Simulation summary

With r2SCAN on r2SCAN+rVV10 geometries, we obtain for a Si atom (in a molecule with no bond to the surface; bonded to 2 H and 2 N) of intact adsorbed SiH2(NEt2)2 on amorphous SiO2 with 4.1 OH per nm² (coverage 0.69 per nm²) (remark: one small patch, and a learned potential made the glass; the surface is metastable, as it has a lower form) a ground-state QTAIM charge of Si of 2.86 e, a Bader charge of Si with the core hole (hole charge included) of 2.40 e and a number of electrons gained by the adsorbate on core-hole formation from Bader analysis, which overestimates the charge transfer of 0.09.
Calculations on a surface Si atom (bonded to 3 Si, and to Cl of the adsorbate; 0.3 Å below the adsorbate-free surface's top heavy atom) beside reacted HCl (split into Cl (on Si) and H (on Si)) on clean Si(100)-p(2×2) with buckled dimers (coverage 0.85 × 10¹⁴ cm⁻²) with r2SCAN on r2SCAN+rVV10 geometries (remark: other products may be lower) yield a ground-state QTAIM charge of Si of 0.68 e and a Bader charge of Si with the core hole (hole charge included) of -0.52 e.